Simulation summary

* Mg2CdZn2Te5 (I-4m2, #119), holes in the valence band: r2SCAN with spin–orbit coupling thermoelectric power (TEP) at 600 K with doping of 1e+18 per cubic centimetre 587 uV/K, thermoelectric power (TEP) at 600 K with doping of 1e+19 per cubic centimetre 390 uV/K, thermoelectric power (TEP) at 600 K with doping of 1e+20 per cubic centimetre 206 uV/K, thermoelectric power (TEP) at 600 K with doping of 1e+21 per cubic centimetre 65 uV/K
* Sr3Ga2O6 (I4/mmm), electrons: r2SCAN with spin–orbit coupling thermoelectric power (TEP) at 600 K with doping of 1e+18 per cubic centimetre -483 uV/K, thermoelectric power (TEP) at 600 K with doping of 1e+19 per cubic centimetre -289 uV/K, thermoelectric power (TEP) at 600 K with doping of 1e+20 per cubic centimetre -122 uV/K